With LAK on r2SCAN geometries, we obtain for an O atom (neighbours In at 2.05 Å (which has 6 O), In at 2.08 Å (4 O), In at 2.16 Å (6 O); 2.49 Å from the defect) at an O vacancy holding two H (charge +1; as two H on metals; the missing O was bonded to 1 In and 3 Zn; nearest metals In at 1.9 Å, Zn at 2.1 Å, Zn at 2.2 Å, Zn at 2.4 Å and In at 3.3 Å) in amorphous In-Zn-O with In:Zn = 1:3 (remark: a learned potential made the glass; the structure isn't a minimum in HSE06; this form is never the stable one in HSE06) an isotropic ¹⁷O hyperfine coupling of -19.6 MHz, a principal ¹⁷O hyperfine value (smallest in size) of -9.1 MHz, a principal ¹⁷O hyperfine value (middle in size) of -9.4 MHz and a principal ¹⁷O hyperfine value (largest in size) of -40.2 MHz.
With DFT-r2SCAN, we obtain for an O atom (neighbours Ga at 1.86 Å (which has 3 O), Ga at 1.88 Å (4 O), In at 2.23 Å (5 O); 3.09 Å from the defect) at an O vacancy (charge +1; the missing O was bonded to 1 In, 1 Ga and 1 Zn; nearest metals Ga at 1.7 Å, Zn at 2.0 Å, In at 2.5 Å, Ga at 3.1 Å and In at 3.4 Å) in a-InGaZnO (In:Ga:Zn = 1:3:2) (remark: not checked against measurements; a learned potential made the glass; this form is never the stable one in HSE06) an isotropic ¹⁷O hyperfine coupling of -50.3 MHz, a principal ¹⁷O hyperfine value (smallest in size) of -35.4 MHz, a principal ¹⁷O hyperfine value (middle in size) of -35.7 MHz and a principal ¹⁷O hyperfine value (largest in size) of -79.8 MHz.
Calculations on an O atom (neighbours Ga at 1.83 Å (which has 4 O), Ga at 1.87 Å (3 O), In at 2.19 Å (5 O); 3.03 Å from the defect) at an O vacancy (charge +1; the missing O was bonded to 1 In, 1 Ga and 1 Zn; nearest metals Ga at 1.9 Å, In at 2.1 Å, Zn at 2.2 Å, Ga at 3.6 Å and Ga at 3.7 Å) in InGaZnO<sub>4</sub> (amorphous, quench rate = 3 K/ps) with DFT-r2SCAN (remark: not checked against measurements; a learned potential made the glass; this form is never the stable one in HSE06) yield an isotropic ¹⁷O hyperfine coupling of -57.4 MHz, a principal ¹⁷O hyperfine value (smallest in size) of -47.7 MHz, a principal ¹⁷O hyperfine value (middle in size) of -47.8 MHz and a principal ¹⁷O hyperfine value (largest in size) of -76.7 MHz.
With HSE06 on r2SCAN geometries, we obtain for an O atom (neighbours Ga at 1.93 Å (which has 5 O), Ga at 1.96 Å (3 O), In at 2.19 Å (5 O); 2.74 Å from the defect) at an O vacancy holding two H (charge +1; as H2; the missing O was bonded to 3 Ga; nearest metals Ga at 1.9 Å, Ga at 2.4 Å, Ga at 2.8 Å, Ga at 3.0 Å and Ga at 3.2 Å) in a-InGaZnO (In:Ga:Zn = 1:4:1) (remark: not checked against measurements; a learned potential made the glass; this form is never the stable one in HSE06) an isotropic ¹⁷O hyperfine coupling of -70.3 MHz, a principal ¹⁷O hyperfine value (smallest in size) of -60.1 MHz, a principal ¹⁷O hyperfine value (middle in size) of -60.5 MHz and a principal ¹⁷O hyperfine value (largest in size) of -90.2 MHz.
With DFT-r2SCAN, we obtain for an O atom (neighbours Ga at 1.84 Å (which has 4 O), Ga at 1.99 Å (5 O), In at 2.19 Å (5 O); H at 1.93 Å; 1.93 Å from the defect) at interstitial H (charge 0; as H on metal; nearest metals Ga at 2.1 Å, Ga at 2.2 Å, Ga at 2.9 Å, Ga at 2.9 Å and In at 3.1 Å) in amorphous In-Ga oxide (In:Ga = 1:5) (remark: a learned potential made the glass; the structure isn't a minimum in HSE06; this form is never the stable one in HSE06) an isotropic ¹⁷O hyperfine coupling of -71.0 MHz, a principal ¹⁷O hyperfine value (smallest in size) of -35.0 MHz, a principal ¹⁷O hyperfine value (middle in size) of -37.0 MHz and a principal ¹⁷O hyperfine value (largest in size) of -140 MHz.
With HSE06 on r2SCAN geometries, we obtain for an O atom (neighbours Zn at 1.88 Å (which has 4 O), In at 2.18 Å (6 O), In at 2.18 Å (6 O), In at 2.27 Å (6 O); 2.42 Å from the defect) with the most spin in its sphere at interstitial H (charge 0; as H on metal; nearest metals Zn at 1.7 Å, In at 1.8 Å, Zn at 2.7 Å, Ga at 3.3 Å and In at 3.4 Å) in a-InGaZnO (In:Ga:Zn = 1:1:2) (remark: a learned potential made the glass; the structure isn't a minimum in HSE06; this form is never the stable one in HSE06) an isotropic ¹⁷O hyperfine coupling of -17.0 MHz, a principal ¹⁷O hyperfine value (smallest in size) of 31.0 MHz, a principal ¹⁷O hyperfine value (middle in size) of 32.0 MHz and a principal ¹⁷O hyperfine value (largest in size) of -116 MHz.
With DFT-r2SCAN, we obtain for an O atom (neighbours Ga at 1.91 Å (which has 3 O), Zn at 2.02 Å (4 O), Zn at 2.03 Å (4 O), Zn at 2.05 Å (4 O); 3.2 Å from the defect) at an O vacancy (charge +1; the missing O was bonded to 2 Ga and 1 Zn; nearest metals Ga at 1.6 Å, Zn at 1.8 Å, Ga at 2.1 Å, Zn at 3.4 Å and Zn at 3.4 Å) in amorphous Ga-Zn-O with Ga:Zn = 1:5 (remark: not checked against measurements; a learned potential made the glass; this form is never the stable one in HSE06) an isotropic ¹⁷O hyperfine coupling of -39.5 MHz, a principal ¹⁷O hyperfine value (smallest in size) of -27.8 MHz, a principal ¹⁷O hyperfine value (middle in size) of -27.9 MHz and a principal ¹⁷O hyperfine value (largest in size) of -62.8 MHz.
With DFT-r2SCAN, we obtain for an O atom (neighbours Zn at 1.91 Å (which has 4 O), In at 2.20 Å (5 O), In at 2.21 Å (6 O), In at 2.26 Å (4 O); 1.77 Å from the defect) at an O vacancy (charge +1; the missing O was bonded to 1 In and 3 Zn; nearest metals Zn at 1.7 Å, In at 1.8 Å, Zn at 2.2 Å, Zn at 2.7 Å and In at 3.2 Å) in amorphous In-Zn-O with In:Zn = 1:2 (remark: not checked against measurements; a learned potential made the glass; it may ionize in a larger cell; this form is never the stable one in HSE06) an isotropic ¹⁷O hyperfine coupling of -94.0 MHz, a principal ¹⁷O hyperfine value (smallest in size) of -86.0 MHz, a principal ¹⁷O hyperfine value (middle in size) of -86.0 MHz and a principal ¹⁷O hyperfine value (largest in size) of -112 MHz.